DFT results

Crystal; Space group; System; Theory; Result
CaMgGe; Pnma; (001) surface, 8.3 Å film; r2SCAN+rVV10; valence band maximum below the vacuum level 2.66 eV
Cd2Zn3S2Se3; Imm2; (100) surface, 4.0 Å film; hybrid DFT (HSE06); calculated lowest direct band-gap energy E_dir 3.006 eV
GaB3N4; P-43m; -; DFT (PBEsol); ΔE_f -0.86 eV per atom
Fe5CoPtNi5; Cm; -; DFT (PBEsol); atomic volume 11.2 Å³/atom